DFT results

trigonal TiSnS3Se (P3m1, no. 156) by DFT-LDA → elastic constant C44 13.44 GPa, Poisson's ratio (Hill average) 0.236
tetragonal Ba2ZrTiO6 (P4/mmm, no. 123), uniaxial [110] strain of -2% by DFT-LDA → lattice constant a 4.037 Å, lattice constant c 8.091 Å, density 6.421 g/cm³, mean distance to the nearest neighbour 2.147 Å, shortest distance from Zr to its first shell of neighbours 2.019 Å, longest distance from Zr to its first shell of neighbours 2.118 Å
monoclinic CuPVO4 (P21/c, no. 14) by PBE+U → formation energy -2.06 eV/atom
cubic CsKAgBiBr6 (F-43m, no. 216), under biaxial strain of +1.5% in the (110) plane by DFT (PBEsol) (remark: doubtful) → electron effective mass 0.28 m_e
ZrAsBr, sheet, +1.2% uniaxial strain in its plane, at right angles to a shortest lattice vector by DFT-LDA → mean distance to the nearest neighbour 2.656 Å, height between the outermost atoms 3.205 Å, shortest distance from Zr to its first shell of neighbours 2.571 Å, longest distance from Zr to its first shell of neighbours 2.843 Å, transverse strain in the plane -0.239 %
SnSb2Te4, two-dimensional (2D) nanosheet, biaxial in-plane strain ε = +0.75% by r2SCAN meta-GGA → mean distance to the nearest neighbour 3.074 Å, height between the outermost atoms 11.01 Å, shortest distance from Sb to its first shell of neighbours 3.012 Å, longest distance from Sb to its first shell of neighbours 3.209 Å
rhombohedral PbSi4CGe4 (R3m, no. 160) by DFT (PBEsol) → density 5.071 g/cm³, mean distance to the nearest neighbour 2.295 Å, lattice constant a 3.532 Å, lattice constant c 56.55 Å, mean distance from the Pb site to its first shell of neighbours 2.466 Å
Na3Cu5O4 (Cm) by DFT (PBEsol) → volume 13.6 Å³/atom